First-principles data

DFT (PBEsol) run on Au₃Pd₇ intermetallic (space group C2/m, monoclinic) finished: θD from elastic constants = 251.4 K